Calculated properties

| crystal | case | theory | remark | initial-state contribution to the Ga 1s binding energy shift from the average over Ga atoms in the defect-free film [eV] | initial-state ΔBE(Ga 1s) vs. the same atom without the defect [eV] |
|---|---|---|---|---|---|
| amorphous In-Ga-Zn oxide (In:Ga:Zn = 2:3:1) | Ga atom (neighbours O at 1.82, 1.82, 1.84 and 1.93 Å; nearest metal Ga at 3.27 Å; 2.44 Å from the defect) at interstitial H (charge +1; as a hydroxyl; nearest metals Ga at 2.4 Å, Ga at 2.7 Å, Ga at 2.7 Å, Ga at 3.4 Å and In at 3.5 Å) | DFT (r2SCAN) | not checked against measurements; a learned potential made the glass; without the cell's charged background, about 0.2 eV higher per unit of positive charge; with the core hole its sign may differ | 0.16 | 0.38 |
| amorphous GaZnO_x (Ga/Zn = 2/1) | Ga atom (bonded to 4 O; 1.71 Å from the defect) at an O vacancy (charge +2; the missing O was bonded to 3 Ga; nearest metals Ga at 1.7 Å, Ga at 1.9 Å, Ga at 2.5 Å, Ga at 3.3 Å and Zn at 3.3 Å) | DFT (r2SCAN) | not checked against measurements; a learned potential made the glass; includes a lasting rearrangement of the glass; without the cell's charged background, about 0.2 eV higher per unit of positive charge; with the core hole its sign may differ | 0.08 | 0.21 |
| amorphous Ga-Zn oxide (Ga:Zn = 5:1) | Ga atom (bonded to 5 O; to 4 O without the defect; 3.58 Å from the defect) at an O vacancy (charge +2; the missing O was bonded to 3 Ga; nearest metals Ga at 2.0 Å, Ga at 2.1 Å, Ga at 2.7 Å, Ga at 2.9 Å and Ga at 3.3 Å) | DFT (r2SCAN) | not checked against measurements; a learned potential made the glass; includes a lasting rearrangement of the glass; without the cell's charged background, about 0.2 eV higher per unit of positive charge; with the core hole its sign may differ | -0.12 | -0.30 |
| amorphous GaZnO_x (Ga/Zn = 1/1) | Ga atom (bonded to 4 O; 3.94 Å from the defect) at an O vacancy (charge 0; the missing O was bonded to 2 Ga and 1 Zn; nearest metals Ga at 1.2 Å, Ga at 1.6 Å, Zn at 2.1 Å, Zn at 2.8 Å and Ga at 3.2 Å) | DFT (r2SCAN) | not checked against measurements; a learned potential made the glass; with the core hole its sign may differ | -0.08 | -0.03 |
| amorphous InGaO_x (In/Ga = 1/5) | Ga atom (bonded to 5 O; 3.04 Å from the defect) at interstitial H (charge +1; as a hydroxyl; nearest metals Ga at 2.4 Å, Ga at 2.5 Å, Ga at 2.6 Å, Ga at 3.0 Å and Ga at 3.4 Å) | DFT (r2SCAN) | not checked against measurements; a learned potential made the glass; without the cell's charged background, about 0.2 eV higher per unit of positive charge; with the core hole its sign may differ | -0.06 | 0.03 |
| amorphous In-Ga oxide (In:Ga = 2:1) | Ga atom (neighbours O at 1.82, 1.86 and 1.94 Å; H at 1.66 Å; nearest metal In at 3.16 Å; 1.66 Å from the defect) at an O vacancy holding one H (charge +1; as H on metal; the missing O was bonded to 2 In and 1 Ga; nearest metals Ga at 1.9 Å, In at 2.1 Å, In at 2.4 Å, Ga at 3.0 Å and In at 3.1 Å) | DFT (r2SCAN) | not checked against measurements; a learned potential made the glass; without the cell's charged background, about 0.2 eV higher per unit of positive charge; with the core hole its sign may differ | 0.55 | 0.51 |
| amorphous InGaO_x (In/Ga = 1/2) | Ga atom (bonded to 4 O; 3.54 Å from the defect) at interstitial H (charge -1; as H on metal; nearest metals In at 1.8 Å, In at 2.0 Å, Ga at 2.7 Å, Ga at 2.9 Å and Ga at 3.0 Å) | DFT (r2SCAN) | not checked against measurements; a learned potential made the glass; usually not the lowest form at this charge; without the cell's charged background, about 0.2 eV higher per unit of positive charge; with the core hole its sign may differ | -0.28 | -0.20 |
| amorphous Ga2O3 (a-Ga2O3) | Ga atom (bonded to 4 O; 2.84 Å from the defect) at an O vacancy with one H 2.5 Å away (charge -1; as H on metal; the missing O was bonded to 3 Ga; the metals nearest to the vacant site are Ga at 1.1 Å, Ga at 1.6 Å, Ga at 2.5 Å, Ga at 3.1 Å and Ga at 3.4 Å) | DFT (r2SCAN) | not checked against measurements; a learned potential made the glass; metals trap two of the electrons; without the cell's charged background, about 0.2 eV higher per unit of positive charge; with the core hole its sign may differ | 0.17 | 0.04 |
| a-InGaZnO (In:Ga:Zn = 5:1:3) | Ga atom (bonded to 4 O; 2.71 Å from the defect) at interstitial H (charge -1; as a hydroxyl; nearest metals Zn at 2.6 Å, In at 2.6 Å, Ga at 2.6 Å, Zn at 2.6 Å and Ga at 2.7 Å) | DFT (r2SCAN) | not checked against measurements; a learned potential made the glass; it may ionize in a larger cell; metals trap two of the electrons, and in HSE06 such forms are almost never as stable as charge +1; includes a lasting rearrangement of the glass; without the cell's charged background, about 0.2 eV higher per unit of positive charge; with the core hole its sign may differ | 0.08 | -0.03 |
| a-InGaZnO (In:Ga:Zn = 1:4:1) | Ga atom (bonded to 4 O; 3.65 Å from the defect) at an O vacancy holding two H (charge 0; as two H on metals; the missing O was bonded to 3 Ga; nearest metals Ga at 2.1 Å, Ga at 2.3 Å, Ga at 2.9 Å, Zn at 3.0 Å and Ga at 3.2 Å) | DFT (r2SCAN) | not checked against measurements; a learned potential made the glass; includes a lasting rearrangement of the glass; with the core hole its sign may differ | 0.04 | -0.04 |
| a-InGaZnO (In:Ga:Zn = 1:3:2) | Ga atom (neighbours O at 1.80, 1.81, 1.85 and 1.91 Å; nearest metal Ga at 2.85 Å; 2.44 Å from the defect) at interstitial H (charge +1; as a hydroxyl; nearest metals Ga at 2.4 Å, Ga at 2.5 Å, Ga at 2.5 Å, Zn at 2.6 Å and In at 3.1 Å) | DFT (r2SCAN) | not checked against measurements; a learned potential made the glass; without the cell's charged background, about 0.2 eV higher per unit of positive charge; with the core hole its sign may differ | 0.30 | 0.59 |
| a-InGaZnO (In:Ga:Zn = 1:2:1) | Ga atom (bonded to 4 O; 3.89 Å from the defect) at an O vacancy (charge +2; the missing O was bonded to 1 In, 1 Ga and 2 Zn; nearest metals Ga at 2.5 Å, In at 2.6 Å, Zn at 2.6 Å, Zn at 3.4 Å and Ga at 3.5 Å) | DFT (r2SCAN) | not checked against measurements; a learned potential made the glass; without the cell's charged background, about 0.2 eV higher per unit of positive charge; with the core hole its sign may differ | 0.18 | 0.26 |
| a-InGaZnO (In:Ga:Zn = 1:3:6) | Ga atom (bonded to 4 O; 3.30 Å from the defect) at interstitial H (charge -1; as a hydroxyl; nearest metals Ga at 2.5 Å, Zn at 2.7 Å, Ga at 2.8 Å, Zn at 2.9 Å and In at 2.9 Å) | DFT (r2SCAN) | not checked against measurements; a learned potential made the glass; metals trap two of the electrons, and in HSE06 such forms are almost never as stable as charge +1; includes a lasting rearrangement of the glass; without the cell's charged background, about 0.2 eV higher per unit of positive charge; with the core hole its sign may differ | 0.01 | 0.23 |
| amorphous InGaO_x (In/Ga = 3/1) | Ga atom (neighbours O at 1.82, 1.86 and 1.87 Å; H at 1.55 Å; nearest metal Ga at 3.03 Å; 1.55 Å from the defect) at an O vacancy holding two H (charge 0; as two H on metals; the missing O was bonded to 2 In and 2 Ga; nearest metals Ga at 1.8 Å, In at 2.3 Å, Ga at 2.5 Å, In at 2.6 Å and Ga at 3.5 Å) | DFT (r2SCAN) | not checked against measurements; a learned potential made the glass; with the core hole its sign may differ | -0.02 | 0.09 |
| a-InGaZnO (In:Ga:Zn = 2:1:3) | Ga atom (bonded to 4 O; 3.93 Å from the defect) at an O vacancy (charge 0; the missing O was bonded to 2 In, 1 Ga and 1 Zn; nearest metals In at 1.7 Å, Zn at 1.9 Å, Ga at 2.1 Å, In at 2.7 Å and Zn at 3.7 Å) | DFT (r2SCAN) | not checked against measurements; a learned potential made the glass; with the core hole its sign may differ | 0.12 | 0.09 |
| amorphous InGaZnO4 (a-InGaZnO4) | Ga atom (bonded to 4 O; 3.07 Å from the defect) at an O vacancy with one H 2.3 Å away (charge +1; as H on metal; the missing O was bonded to 1 In, 1 Ga and 2 Zn; the metals nearest to the vacant site are Ga at 2.0 Å, Zn at 2.2 Å, Zn at 2.4 Å, In at 3.0 Å and Ga at 3.1 Å) | DFT (r2SCAN) | not checked against measurements; a learned potential made the glass; without the cell's charged background, about 0.2 eV higher per unit of positive charge; with the core hole its sign may differ | 0.20 | 0.20 |
| amorphous InGaO_x (In/Ga = 1/1) | Ga atom (bonded to 4 O; 3.87 Å from the defect) at an O vacancy holding one H (charge +1; as H on metal; the missing O was bonded to 2 In and 2 Ga; nearest metals Ga at 2.1 Å, In at 2.2 Å, Ga at 2.4 Å, In at 2.9 Å and In at 3.4 Å) | DFT (r2SCAN) | not checked against measurements; a learned potential made the glass; the structure isn't a minimum in HSE06; without the cell's charged background, about 0.2 eV higher per unit of positive charge; with the core hole its sign may differ | 0.37 | 0.06 |
| a-InGaZnO (In:Ga:Zn = 4:2:3) | Ga atom (bonded to 4 O; 3.69 Å from the defect) at an O vacancy with one H 2.2 Å away (charge -1; as H on metal; the missing O was bonded to 2 In and 2 Ga; the metals nearest to the vacant site are In at 1.5 Å, Zn at 1.7 Å, In at 2.3 Å, Ga at 2.8 Å and Ga at 3.7 Å) | DFT (r2SCAN) | not checked against measurements; a learned potential made the glass; metals trap two of the electrons, and in HSE06 such forms are almost never as stable as charge +1; without the cell's charged background, about 0.2 eV higher per unit of positive charge; with the core hole its sign may differ | 0.06 | 0.01 |
| a-InGaZnO (In:Ga:Zn = 3:1:1) | Ga atom (bonded to 5 O; 3.26 Å from the defect) at interstitial H (charge -1; as a hydroxyl; nearest metals Ga at 2.5 Å, In at 2.6 Å, In at 2.6 Å, Ga at 2.6 Å and In at 3.1 Å) | DFT (r2SCAN) | not checked against measurements; a learned potential made the glass; metals trap two of the electrons, and in HSE06 such forms are almost never as stable as charge +1; without the cell's charged background, about 0.2 eV higher per unit of positive charge; with the core hole its sign may differ | 0.24 | 0.50 |